Relaxed structures from a DFT study of the reaction O-H* + Ga(NMe2)3 → O-Ga(NMe2)2* + HNMe2 (first ligand exchange) on hydroxylated monoclinic HfO2(-111), with 2.3 terminal OH and 2.3 bridging OH per nm²

They can include metastable forms and reference structures, such as a clean host or a free molecule. Learned potentials proposed many of the starting structures, and made any amorphous part.

A slab (C6GaH30Hf36N3O78), relaxed in r2SCAN+rVV10 with the first 45 atoms held:
154
Lattice="11.8704 0 0 -4.9449 11.0328 0 0 0 30" pbc="T T F"
H 5.751 0.775 6.004
H 0.148 4.439 6
H 6.411 8.122 6.001
O 6.536 0.742 6.556
O 0.933 4.409 6.553
O 7.196 8.091 6.554
H 7.313 2.317 6.789
H 1.708 5.995 6.787
H -3.897 9.674 6.787
O 7.827 3.063 7.194
O 2.221 6.74 7.193
O -3.384 10.418 7.194
O 10.59 0.437 7.717
O 4.985 4.115 7.717
O -0.62 7.793 7.717
O 4.18 0.523 7.891
O -1.425 4.201 7.891
O 4.84 7.878 7.891
O 1.743 1.992 8.309
Hf 9.5 2.307 8.263
O 8.008 5.67 8.308
Hf 3.895 5.984 8.263
O 2.403 9.348 8.307
Hf -1.71 9.662 8.263
Hf 6.26 0.164 8.485
O 8.253 0.694 8.528
Hf 3.756 2.563 8.468
Hf 0.655 3.841 8.484
O 2.648 4.372 8.528
Hf -1.849 6.241 8.467
Hf 6.92 7.519 8.484
O -2.957 8.05 8.527
Hf 4.416 9.918 8.467
Hf 0.508 0.409 8.787
Hf 6.774 4.087 8.787
Hf 1.168 7.764 8.787
O 5.817 2.115 9.188
O 0.213 5.793 9.187
O 6.478 9.47 9.187
O -0.555 2.245 9.378
O 5.71 5.923 9.378
O 0.105 9.6 9.378
O 8.502 3.201 9.729
O 2.897 6.879 9.728
O -2.708 10.556 9.728
O 3.7 2.767 10.43
O -1.907 6.453 10.44
O 4.368 10.12 10.436
O 6.613 0.147 10.791
O 1.004 3.835 10.786
O 7.286 7.511 10.806
O 0.208 0.291 10.945
O 6.469 3.977 10.933
O 0.863 7.66 10.95
Hf 5.495 1.975 11.289
Hf -0.131 5.671 11.326
Hf 6.156 9.328 11.291
Hf -0.267 2.282 11.535
Hf 6 5.962 11.536
O 4.22 0.419 11.599
O -1.388 4.082 11.603
O 4.884 7.771 11.607
Hf 0.385 9.641 11.599
O 9.628 1.668 11.677
Hf 8.512 3.478 11.744
O 4.021 5.367 11.672
Hf 2.898 7.178 11.744
O -1.589 9.039 11.705
Hf -2.684 10.862 11.749
Hf 8.358 0.113 11.985
Hf 2.754 3.807 11.964
Hf -2.808 7.444 12.022
O 1.766 1.807 12.334
O 8.034 5.454 12.345
O 2.437 9.156 12.349
O 7.225 1.944 12.506
O 1.627 5.635 12.51
O -3.964 9.306 12.542
O 4.562 3.014 12.833
O -1.076 6.636 12.896
O 5.216 10.331 12.858
O -0.28 2.556 13.565
O 5.998 6.237 13.569
O 0.384 9.932 13.615
O 8.786 3.494 13.901
O 3.204 7.197 13.903
O -2.399 10.944 13.934
O 2.428 3.685 14.048
O -3.221 7.295 14.128
O 3.1 11.03 14.079
Hf 1.467 1.709 14.485
Hf 7.754 5.337 14.463
Hf 2.096 9.053 14.485
Hf -3.604 9.304 14.688
O 5.587 1.418 14.809
Hf 7.581 1.92 14.812
Hf 4.5 3.235 14.785
O -0.008 5.063 14.833
Hf 1.97 5.603 14.788
O 6.282 8.736 14.835
Hf 5.151 10.565 14.814
O 0.246 0.092 14.983
Hf -1.268 3.453 15.043
Hf -1.131 6.883 14.988
Hf 4.974 7.161 15
O 0.915 7.444 14.986
O 6.515 3.789 15.054
O -1.567 8.933 15.224
Hf -0.652 10.877 15.212
O 9.668 1.56 15.42
O 4.07 5.271 15.428
O 3.252 1.759 15.537
O 9.479 5.255 15.557
O 3.918 9.021 15.554
O 0.407 2.685 16.098
O 1.161 10.089 16.075
O 6.625 6.35 16.163
H 0.946 3.434 16.483
H 1.672 10.83 16.491
O 1.782 4.875 16.705
H 6.364 5.612 16.726
O -3.689 8.705 16.735
O 7.346 1.355 16.763
H 7.56 7.973 16.884
H 1.523 0.251 17.166
H 2.624 4.797 17.161
H 8.171 1.305 17.254
N -0.999 7.171 17.382
H 0.771 8.346 17.359
N -1.414 10.585 17.462
H 1.018 6.631 17.743
C 2.368 0.398 17.841
H 2.64 1.454 17.813
Ga -2.103 8.738 17.792
H -0.865 5.134 17.929
H -2.518 5.789 17.923
C 0.362 7.49 17.889
C -1.48 6.012 18.163
H 4.926 0.911 18.32
H 0.494 10.254 18.352
C -0.364 10.913 18.456
H 2.035 0.144 18.854
H 7.127 9.151 18.943
H 0.336 7.713 18.963
H -1.403 6.2 19.239
N -2.796 8.62 19.523
H -0.762 10.821 19.474
C 7.714 8.975 19.846
H 7.214 8.179 20.423
H -0.962 8.235 20.479
H -4.218 9.891 20.462
C -2.004 8.459 20.715
H -2.379 7.638 21.35
H -2.005 9.366 21.346

A slab (C6GaH30Hf36N3O78), relaxed in r2SCAN+rVV10 with the first 45 atoms held:
154
Lattice="11.8704 0 0 -4.9449 11.0328 0 0 0 30" pbc="T T F"
H 5.751 0.775 6.004
H 0.148 4.439 6
H 6.411 8.122 6.001
O 6.536 0.742 6.556
O 0.933 4.409 6.553
O 7.196 8.091 6.554
H 7.313 2.317 6.789
H 1.708 5.995 6.787
H -3.897 9.674 6.787
O 7.827 3.063 7.194
O 2.221 6.74 7.193
O -3.384 10.418 7.194
O 10.59 0.437 7.717
O 4.985 4.115 7.717
O -0.62 7.793 7.717
O 4.18 0.523 7.891
O -1.425 4.201 7.891
O 4.84 7.878 7.891
O 1.743 1.992 8.309
Hf 9.5 2.307 8.263
O 8.008 5.67 8.308
Hf 3.895 5.984 8.263
O 2.403 9.348 8.307
Hf -1.71 9.662 8.263
Hf 6.26 0.164 8.485
O 8.253 0.694 8.528
Hf 3.756 2.563 8.468
Hf 0.655 3.841 8.484
O 2.648 4.372 8.528
Hf -1.849 6.241 8.467
Hf 6.92 7.519 8.484
O -2.957 8.05 8.527
Hf 4.416 9.918 8.467
Hf 0.508 0.409 8.787
Hf 6.774 4.087 8.787
Hf 1.168 7.764 8.787
O 5.817 2.115 9.188
O 0.213 5.793 9.187
O 6.478 9.47 9.187
O -0.555 2.245 9.378
O 5.71 5.923 9.378
O 0.105 9.6 9.378
O 8.502 3.201 9.729
O 2.897 6.879 9.728
O -2.708 10.556 9.728
O 3.699 2.766 10.428
O -1.908 6.453 10.441
O 4.369 10.123 10.435
O 6.612 0.145 10.792
O 1.004 3.834 10.786
O 7.289 7.514 10.806
O 0.208 0.291 10.944
O 6.469 3.978 10.935
O 0.862 7.66 10.95
Hf 5.495 1.976 11.288
Hf -0.129 5.671 11.324
Hf 6.156 9.328 11.289
Hf -0.267 2.282 11.535
Hf 6.001 5.962 11.537
O 4.22 0.416 11.599
O -1.387 4.083 11.602
O 4.883 7.772 11.594
Hf 0.383 9.639 11.6
O 9.629 1.668 11.678
Hf 8.512 3.482 11.748
O 4.023 5.366 11.674
Hf 2.901 7.179 11.746
O -1.594 9.038 11.705
Hf -2.683 10.863 11.746
Hf 8.358 0.113 11.981
Hf 2.755 3.807 11.964
Hf -2.809 7.44 12.025
O 1.767 1.804 12.333
O 2.433 9.158 12.347
O 8.032 5.457 12.352
O 7.227 1.943 12.502
O 1.629 5.636 12.509
O -3.969 9.309 12.549
O 4.553 3.004 12.831
O -1.072 6.639 12.895
O 5.217 10.325 12.859
O -0.277 2.554 13.566
O 5.995 6.257 13.566
O 0.369 9.914 13.622
O 8.801 3.488 13.901
O 3.211 7.205 13.902
O -2.393 10.938 13.932
O 2.423 3.683 14.047
O -3.209 7.31 14.135
O 3.099 11.029 14.075
Hf 1.471 1.712 14.484
Hf 7.74 5.335 14.481
Hf 2.104 9.048 14.482
Hf -3.601 9.316 14.68
O 5.589 1.411 14.81
Hf 7.583 1.921 14.802
Hf 4.5 3.239 14.783
O -0.005 5.063 14.828
Hf 1.978 5.609 14.782
Hf 5.147 10.571 14.813
O 6.288 8.765 14.89
O 0.251 0.1 14.997
Hf -1.265 3.454 15.041
O 6.507 3.776 14.983
Hf -1.124 6.875 14.985
Hf 4.992 7.15 15.025
O 0.917 7.446 14.986
Hf -0.644 10.881 15.211
O -1.596 8.935 15.294
O 9.673 1.558 15.422
O 4.071 5.27 15.401
O 3.254 1.754 15.534
O 9.484 5.26 15.554
O 3.92 9.021 15.558
O 0.415 2.691 16.1
O 6.671 6.34 16.116
O 1.166 10.082 16.073
H 0.952 3.442 16.481
H 7.237 7.037 16.486
H 1.683 10.82 16.486
O 1.79 4.895 16.704
O 7.355 1.361 16.754
O -3.67 8.797 16.795
H 1.606 0.327 17.209
H 8.182 1.329 17.242
H 2.634 4.819 17.159
H 7.458 9.086 17.336
N -0.983 7.169 17.358
H 0.801 8.327 17.377
N -1.34 10.641 17.503
H 2.73 1.516 17.845
H 1.011 6.623 17.832
Ga -2.006 8.796 17.779
C 2.45 0.463 17.887
H -2.532 5.816 17.902
C 0.358 7.493 17.917
H -0.886 5.157 17.992
H 5.137 0.973 18.076
C -1.502 6.048 18.167
C 4.71 0.018 18.404
H 0.565 10.315 18.409
H 2.115 0.214 18.9
H 7.455 7.545 18.897
H 0.274 7.753 18.983
H -1.454 6.283 19.236
H 4.344 0.155 19.426
N -2.732 8.663 19.514
C 8.019 7.796 19.8
H 8.324 6.836 20.255
H 7.318 8.268 20.507
H -1.061 9.471 20.506
C -1.94 8.858 20.706
H -1.582 7.906 21.141
H -2.521 9.361 21.495

A slab (C6GaH30Hf36N3O78), relaxed in r2SCAN+rVV10 with the first 45 atoms held:
154
Lattice="11.8704 0 0 -4.9449 11.0328 0 0 0 30" pbc="T T F"
H 5.751 0.775 6.004
H 0.148 4.439 6
H 6.411 8.122 6.001
O 6.536 0.742 6.556
O 0.933 4.409 6.553
O 7.196 8.091 6.554
H 7.313 2.317 6.789
H 1.708 5.995 6.787
H -3.897 9.674 6.787
O 7.827 3.063 7.194
O 2.221 6.74 7.193
O -3.384 10.418 7.194
O 10.59 0.437 7.717
O 4.985 4.115 7.717
O -0.62 7.793 7.717
O 4.18 0.523 7.891
O -1.425 4.201 7.891
O 4.84 7.878 7.891
O 1.743 1.992 8.309
Hf 9.5 2.307 8.263
O 8.008 5.67 8.308
Hf 3.895 5.984 8.263
O 2.403 9.348 8.307
Hf -1.71 9.662 8.263
Hf 6.26 0.164 8.485
O 8.253 0.694 8.528
Hf 3.756 2.563 8.468
Hf 0.655 3.841 8.484
O 2.648 4.372 8.528
Hf -1.849 6.241 8.467
Hf 6.92 7.519 8.484
O -2.957 8.05 8.527
Hf 4.416 9.918 8.467
Hf 0.508 0.409 8.787
Hf 6.774 4.087 8.787
Hf 1.168 7.764 8.787
O 5.817 2.115 9.188
O 0.213 5.793 9.187
O 6.478 9.47 9.187
O -0.555 2.245 9.378
O 5.71 5.923 9.378
O 0.105 9.6 9.378
O 8.502 3.201 9.729
O 2.897 6.879 9.728
O -2.708 10.556 9.728
O 3.699 2.765 10.428
O -1.907 6.454 10.441
O 4.369 10.124 10.435
O 6.612 0.145 10.792
O 1.004 3.836 10.785
O 7.289 7.514 10.806
O 0.207 0.291 10.944
O 6.469 3.977 10.934
O 0.861 7.66 10.95
Hf 5.496 1.975 11.288
Hf -0.129 5.671 11.324
Hf 6.156 9.328 11.288
Hf -0.267 2.282 11.535
Hf 6.001 5.963 11.536
O 4.22 0.416 11.599
O -1.388 4.084 11.601
O 4.883 7.772 11.593
Hf 0.383 9.639 11.601
O 9.63 1.668 11.68
Hf 8.512 3.482 11.748
O 4.023 5.367 11.675
Hf 2.901 7.179 11.746
O -1.594 9.037 11.706
Hf -2.683 10.863 11.747
Hf 8.358 0.113 11.982
Hf 2.755 3.807 11.962
Hf -2.811 7.441 12.025
O 1.766 1.805 12.332
O 8.031 5.456 12.35
O 2.434 9.158 12.346
O 7.228 1.943 12.502
O 1.628 5.637 12.51
O -3.97 9.309 12.549
O 4.553 3.005 12.828
O -1.073 6.637 12.9
O 5.218 10.322 12.861
O -0.277 2.56 13.565
O 5.998 6.262 13.565
O 0.372 9.913 13.621
O 8.804 3.489 13.901
O 3.211 7.205 13.902
O -2.392 10.939 13.931
O 2.423 3.685 14.043
O -3.211 7.31 14.132
O 3.1 11.029 14.076
Hf 1.471 1.713 14.482
Hf 7.741 5.334 14.479
Hf 2.103 9.047 14.483
Hf -3.598 9.316 14.679
O 5.589 1.411 14.807
Hf 7.584 1.921 14.803
Hf 4.502 3.239 14.78
O -0.005 5.068 14.842
Hf 1.979 5.607 14.781
Hf 5.149 10.571 14.814
O 6.291 8.766 14.905
O 0.252 0.102 14.992
Hf -1.264 3.456 15.043
O 6.508 3.775 14.979
Hf -1.128 6.882 14.984
Hf 4.993 7.15 15.024
O 0.916 7.445 14.991
Hf -0.64 10.884 15.214
O -1.596 8.936 15.288
O 9.673 1.559 15.425
O 4.074 5.271 15.399
O 3.254 1.757 15.528
O 9.483 5.265 15.557
O 3.921 9.019 15.558
O 0.415 2.688 16.099
O 6.668 6.329 16.115
O 1.171 10.083 16.071
H 0.956 3.436 16.48
H 7.245 7.006 16.501
H 1.683 10.825 16.485
O 1.804 4.876 16.699
O 7.347 1.361 16.753
O -3.664 8.794 16.79
H 2.649 4.8 17.149
H 1.636 0.37 17.23
H 8.17 1.329 17.249
H 7.414 8.986 17.299
N -1.007 7.2 17.405
H 0.808 8.302 17.375
N -1.317 10.65 17.49
H 0.99 6.577 17.746
H 2.794 1.541 17.849
Ga -2.025 8.817 17.806
C 2.497 0.492 17.892
H -0.958 5.159 17.947
H -2.581 5.874 17.936
C 0.371 7.46 17.904
C -1.537 6.061 18.182
H 5.075 0.927 18.339
H 0.591 10.256 18.35
C -0.245 10.939 18.472
H 2.185 0.253 18.914
H 0.364 7.677 18.98
H 7.281 9.641 19.079
H -1.454 6.237 19.259
H -0.636 10.846 19.493
N -2.71 8.798 19.555
C -4.067 9.136 19.898
H 7.198 8.26 20.19
H -0.929 8.18 20.482
C -1.973 8.385 20.722
H -4.102 9.84 20.747
H -2.386 7.473 21.188
H -1.978 9.166 21.501

A slab (C6GaH30Hf36N3O78), relaxed in r2SCAN+rVV10 with the first 45 atoms held:
154
Lattice="11.8704 0 0 -4.9449 11.0328 0 0 0 30" pbc="T T F"
H 5.751 0.775 6.004
H 0.148 4.439 6
H 6.411 8.122 6.001
O 6.536 0.742 6.556
O 0.933 4.409 6.553
O 7.196 8.091 6.554
H 7.313 2.317 6.789
H 1.708 5.995 6.787
H -3.897 9.674 6.787
O 7.827 3.063 7.194
O 2.221 6.74 7.193
O -3.384 10.418 7.194
O 10.59 0.437 7.717
O 4.985 4.115 7.717
O -0.62 7.793 7.717
O 4.18 0.523 7.891
O -1.425 4.201 7.891
O 4.84 7.878 7.891
O 1.743 1.992 8.309
Hf 9.5 2.307 8.263
O 8.008 5.67 8.308
Hf 3.895 5.984 8.263
O 2.403 9.348 8.307
Hf -1.71 9.662 8.263
Hf 6.26 0.164 8.485
O 8.253 0.694 8.528
Hf 3.756 2.563 8.468
Hf 0.655 3.841 8.484
O 2.648 4.372 8.528
Hf -1.849 6.241 8.467
Hf 6.92 7.519 8.484
O -2.957 8.05 8.527
Hf 4.416 9.918 8.467
Hf 0.508 0.409 8.787
Hf 6.774 4.087 8.787
Hf 1.168 7.764 8.787
O 5.817 2.116 9.188
O 0.213 5.793 9.187
O 6.478 9.47 9.187
O -0.556 2.245 9.378
O 5.71 5.923 9.378
O 0.104 9.6 9.378
O 8.502 3.201 9.728
O 2.897 6.879 9.728
O -2.708 10.556 9.728
O 3.699 2.767 10.43
O -1.908 6.453 10.44
O 4.368 10.12 10.436
O 6.613 0.147 10.791
O 1.004 3.834 10.786
O 7.286 7.511 10.806
O 0.208 0.291 10.945
O 6.469 3.977 10.933
O 0.862 7.66 10.951
Hf 5.495 1.975 11.288
Hf -0.131 5.67 11.326
Hf 6.156 9.328 11.291
Hf -0.267 2.281 11.535
Hf 6 5.962 11.536
O 4.219 0.418 11.599
O -1.389 4.082 11.603
O 4.884 7.771 11.607
Hf 0.385 9.641 11.599
O 9.628 1.668 11.676
Hf 8.511 3.478 11.744
O 4.021 5.367 11.672
Hf 2.898 7.178 11.745
O -1.589 9.039 11.704
Hf -2.684 10.862 11.748
Hf 8.358 0.113 11.984
Hf 2.754 3.807 11.964
Hf -2.808 7.444 12.022
O 1.766 1.807 12.335
O 8.034 5.454 12.345
O 2.437 9.155 12.349
O 7.225 1.944 12.505
O 1.627 5.635 12.51
O -3.964 9.306 12.542
O 4.562 3.014 12.833
O -1.075 6.635 12.896
O 5.216 10.332 12.857
O -0.28 2.555 13.565
O 5.998 6.236 13.569
O 0.384 9.932 13.615
O 8.786 3.494 13.901
O 3.204 7.196 13.903
O -2.4 10.944 13.934
O 2.428 3.685 14.048
O -3.221 7.295 14.127
O 3.1 11.031 14.079
Hf 1.466 1.708 14.485
Hf 7.753 5.337 14.463
Hf 2.096 9.053 14.485
Hf -3.605 9.304 14.688
O 5.587 1.418 14.809
Hf 7.581 1.92 14.813
Hf 4.501 3.234 14.785
O -0.008 5.063 14.833
Hf 1.97 5.603 14.788
O 6.282 8.736 14.835
Hf 5.151 10.565 14.814
O 0.245 0.092 14.983
Hf -1.268 3.453 15.042
Hf -1.131 6.884 14.987
Hf 4.973 7.161 15
O 0.915 7.445 14.986
O 6.515 3.788 15.054
O -1.567 8.932 15.224
Hf -0.653 10.877 15.212
O 9.667 1.56 15.42
O 4.07 5.271 15.428
O 3.252 1.758 15.537
O 9.479 5.255 15.557
O 3.918 9.021 15.554
O 0.406 2.685 16.098
O 1.161 10.089 16.075
O 6.624 6.35 16.163
H 0.946 3.434 16.483
H 1.673 10.831 16.491
O 1.781 4.876 16.705
H 6.364 5.612 16.726
O -3.688 8.705 16.735
O 7.346 1.355 16.764
H 7.559 7.976 16.885
H 1.524 0.25 17.17
H 2.623 4.798 17.161
H 8.171 1.307 17.255
N -1 7.172 17.383
H 0.768 8.349 17.359
N -1.412 10.584 17.463
H 1.019 6.634 17.74
C 2.371 0.398 17.843
H 2.642 1.454 17.81
Ga -2.104 8.738 17.794
H -0.859 5.134 17.928
H -2.514 5.783 17.922
C 0.362 7.492 17.888
C -1.477 6.01 18.163
H 4.929 0.91 18.32
H 0.497 10.254 18.348
C -0.361 10.911 18.455
H 2.041 0.149 18.857
H 7.126 9.17 18.94
H 0.337 7.714 18.963
H -1.402 6.196 19.239
N -2.806 8.61 19.523
H -0.757 10.818 19.473
C 7.716 9.009 19.844
H 7.204 8.242 20.449
H -4.191 9.945 20.432
H -0.982 8.191 20.483
C -2.011 8.467 20.716
H -1.972 9.397 21.312
H -2.416 7.687 21.382

A slab (C4GaH23Hf36N2O78), relaxed in r2SCAN+rVV10 with the first 45 atoms held:
144
Lattice="11.8704 0 0 -4.9449 11.0328 0 0 0 30" pbc="T T F"
H 5.751 0.775 6.004
H 0.148 4.439 6
H 6.411 8.122 6.001
O 6.536 0.742 6.556
O 0.933 4.409 6.553
O 7.196 8.091 6.554
H 7.313 2.317 6.789
H 1.708 5.995 6.787
H -3.897 9.674 6.787
O 7.827 3.063 7.194
O 2.221 6.74 7.193
O -3.384 10.418 7.194
O 10.59 0.437 7.717
O 4.985 4.115 7.717
O -0.62 7.793 7.717
O 4.18 0.523 7.891
O -1.425 4.201 7.891
O 4.84 7.878 7.891
O 1.743 1.992 8.309
Hf 9.5 2.307 8.263
O 8.008 5.67 8.308
Hf 3.895 5.984 8.263
O 2.403 9.348 8.307
Hf -1.71 9.662 8.263
Hf 6.26 0.164 8.485
O 8.253 0.694 8.528
Hf 3.756 2.563 8.468
Hf 0.655 3.841 8.484
O 2.648 4.372 8.528
Hf -1.849 6.241 8.467
Hf 6.92 7.519 8.484
O -2.957 8.05 8.527
Hf 4.416 9.918 8.467
Hf 0.508 0.409 8.787
Hf 6.774 4.087 8.787
Hf 1.168 7.764 8.787
O 5.817 2.115 9.188
O 0.213 5.793 9.187
O 6.478 9.47 9.187
O -0.555 2.245 9.378
O 5.71 5.923 9.378
O 0.105 9.6 9.378
O 8.502 3.201 9.729
O 2.897 6.879 9.728
O -2.708 10.556 9.728
O 3.698 2.761 10.43
O -1.905 6.454 10.441
O 4.361 10.119 10.432
O 6.609 0.147 10.787
O 1.006 3.828 10.786
O 7.284 7.502 10.8
O 0.206 0.295 10.939
O 6.472 3.979 10.936
O 0.864 7.66 10.948
Hf 5.494 1.974 11.289
Hf -0.124 5.664 11.311
Hf 6.156 9.329 11.292
Hf -0.269 2.276 11.533
Hf 6.001 5.959 11.541
O 4.221 0.416 11.618
O -1.385 4.085 11.604
O 4.886 7.77 11.61
Hf 0.389 9.639 11.591
O 9.624 1.677 11.669
Hf 8.511 3.489 11.747
O 4.019 5.364 11.666
Hf 2.903 7.178 11.746
O -1.581 9.034 11.706
Hf -2.689 10.846 11.754
Hf 8.358 0.118 11.976
Hf 2.756 3.804 11.963
Hf -2.824 7.456 12.02
O 1.772 1.79 12.346
O 8.035 5.465 12.361
O 2.433 9.155 12.353
O 7.227 1.946 12.504
O 1.63 5.635 12.506
O -3.967 9.305 12.51
O 4.562 3.016 12.831
O 5.206 10.356 12.84
O -1.061 6.638 12.885
O -0.278 2.541 13.564
O 5.979 6.212 13.575
O 0.388 9.93 13.615
O 8.8 3.491 13.899
O 3.208 7.2 13.907
O 2.428 3.68 14.045
O -2.401 10.905 13.973
O -3.177 7.318 14.126
O 3.093 11.028 14.08
Hf 1.47 1.696 14.486
Hf 7.738 5.352 14.494
Hf 2.104 9.041 14.492
O 6.24 8.754 14.729
O 5.599 1.426 14.783
Hf 7.593 1.932 14.799
Hf 4.504 3.256 14.782
O 0.01 5.039 14.802
Hf 1.996 5.6 14.784
Hf -3.672 9.296 14.764
Hf 5.131 10.57 14.799
Hf -1.096 6.807 14.921
O 0.215 0.11 14.973
Hf -1.267 3.431 15.037
O 6.517 3.786 15.015
Hf 4.995 7.153 15.027
O 0.926 7.426 15.015
Hf -0.612 10.926 15.165
O -1.472 8.91 15.299
O 9.66 1.565 15.427
O 4.069 5.265 15.412
O 3.264 1.766 15.534
O 9.505 5.243 15.553
O 3.917 9.018 15.568
O 0.418 2.683 16.1
O 6.699 6.419 16.103
O 1.15 10.076 16.084
H 0.952 3.437 16.477
H 7.222 7.166 16.477
H 1.671 10.818 16.49
O 7.332 1.349 16.747
O 1.78 4.899 16.708
O -3.714 8.794 16.707
H 8.15 1.308 17.248
H 2.619 4.827 17.171
Ga -1.957 8.834 17.167
H 1.573 0.301 17.255
N -1.102 7.163 17.46
H 0.81 8.068 17.512
N -1.368 10.641 17.508
C 2.423 0.435 17.924
H 2.7 1.491 17.918
H 8.987 6.099 17.877
H 0.768 6.383 18.044
C 0.232 7.333 18.073
H -1.388 5.211 18.199
C -1.868 6.195 18.256
H 0.529 10.171 18.334
H 5.032 0.845 18.421
C -0.298 10.855 18.5
H 2.097 0.162 18.935
H 0.149 7.663 19.118
H -1.903 6.485 19.314
H -0.681 10.715 19.518

A slab (C4GaH23Hf36N2O78), relaxed in r2SCAN+rVV10 with the first 45 atoms held:
144
Lattice="11.8704 0 0 -4.9449 11.0328 0 0 0 30" pbc="T T F"
H 5.751 0.775 6.004
H 0.148 4.439 6
H 6.411 8.122 6.001
O 6.536 0.742 6.556
O 0.933 4.409 6.553
O 7.196 8.091 6.554
H 7.313 2.317 6.789
H 1.708 5.995 6.787
H -3.897 9.674 6.787
O 7.827 3.063 7.194
O 2.221 6.74 7.193
O -3.384 10.418 7.194
O 10.59 0.437 7.717
O 4.985 4.115 7.717
O -0.62 7.793 7.717
O 4.18 0.523 7.891
O -1.425 4.201 7.891
O 4.84 7.878 7.891
O 1.743 1.992 8.309
Hf 9.5 2.307 8.263
O 8.008 5.67 8.308
Hf 3.895 5.984 8.263
O 2.403 9.348 8.307
Hf -1.71 9.662 8.263
Hf 6.26 0.164 8.485
O 8.253 0.694 8.528
Hf 3.756 2.563 8.468
Hf 0.655 3.841 8.484
O 2.648 4.372 8.528
Hf -1.849 6.241 8.467
Hf 6.92 7.519 8.484
O -2.957 8.05 8.527
Hf 4.416 9.918 8.467
Hf 0.508 0.409 8.787
Hf 6.774 4.087 8.787
Hf 1.168 7.764 8.787
O 5.817 2.115 9.188
O 0.213 5.793 9.187
O 6.478 9.47 9.187
O -0.555 2.245 9.378
O 5.71 5.923 9.378
O 0.105 9.6 9.378
O 8.502 3.201 9.729
O 2.897 6.879 9.728
O -2.708 10.556 9.728
O 3.699 2.759 10.429
O -1.904 6.457 10.44
O 4.36 10.124 10.434
O 6.612 0.146 10.789
O 1.006 3.828 10.784
O 7.284 7.504 10.8
O 0.205 0.295 10.94
O 6.472 3.979 10.936
O 0.865 7.661 10.948
Hf 5.497 1.973 11.287
Hf -0.124 5.664 11.31
Hf 6.154 9.331 11.293
Hf -0.269 2.277 11.534
Hf 6.002 5.96 11.541
O 4.223 0.415 11.617
O -1.387 4.086 11.598
O 4.886 7.769 11.607
Hf 0.389 9.639 11.592
O 9.624 1.677 11.677
Hf 8.51 3.49 11.748
O 4.02 5.362 11.666
Hf 2.904 7.175 11.744
O -1.579 9.034 11.708
Hf -2.689 10.846 11.753
Hf 8.357 0.119 11.985
Hf 2.755 3.803 11.96
Hf -2.824 7.456 12.02
O 1.774 1.789 12.343
O 8.035 5.468 12.358
O 2.434 9.153 12.354
O 7.227 1.947 12.506
O 1.629 5.635 12.504
O -3.966 9.307 12.51
O 4.561 3.01 12.827
O 5.2 10.351 12.844
O -1.06 6.637 12.885
O -0.264 2.563 13.56
O 5.982 6.215 13.575
O 0.392 9.934 13.62
O 8.799 3.505 13.901
O 3.21 7.196 13.904
O 2.431 3.682 14.042
O -2.394 10.906 13.972
O -3.173 7.319 14.126
O 3.08 11.021 14.094
Hf 1.47 1.698 14.483
Hf 7.74 5.355 14.494
Hf 2.114 9.033 14.486
O 6.246 8.749 14.733
O 5.603 1.43 14.815
Hf 7.615 1.939 14.811
Hf 4.504 3.259 14.772
O 0.012 5.041 14.804
Hf 1.996 5.6 14.784
Hf -3.67 9.297 14.764
Hf 5.131 10.568 14.804
Hf -1.093 6.807 14.92
O 0.221 0.108 14.963
Hf -1.266 3.43 15.041
O 6.514 3.79 15.008
Hf 4.998 7.151 15.03
O 0.928 7.427 15.015
Hf -0.611 10.928 15.159
O -1.464 8.912 15.304
O 9.681 1.548 15.356
O 4.07 5.263 15.414
O 3.263 1.769 15.534
O 9.51 5.247 15.554
O 3.918 9.006 15.567
O 0.419 2.681 16.099
O 6.699 6.416 16.108
O 1.166 10.076 16.095
H 0.953 3.434 16.479
H 7.222 7.162 16.481
H 1.724 10.767 16.508
O 1.781 4.899 16.708
O -3.71 8.794 16.707
O 7.463 1.553 16.796
H 1.567 0.289 17.25
H 2.621 4.831 17.17
Ga -1.954 8.83 17.167
H 6.675 1.846 17.26
N -1.095 7.165 17.464
H 0.814 8.075 17.515
N -1.37 10.642 17.513
C 2.411 0.427 17.924
H 2.68 1.485 17.922
H 8.997 6.094 17.881
H 0.778 6.39 18.046
C 0.238 7.339 18.076
H -1.377 5.211 18.202
C -1.858 6.193 18.26
H 0.541 10.213 18.33
H 4.953 0.863 18.512
C -0.319 10.847 18.522
H 2.079 0.149 18.932
H 0.156 7.667 19.121
H -1.893 6.482 19.318
H -0.696 10.643 19.532
